When monoclinic ordered Ge₀.₁Si₀.₉ in Cm, #8 is calculated with PBEsol, the hole effective mass (harmonic mean over directions) is 0.207 m₀.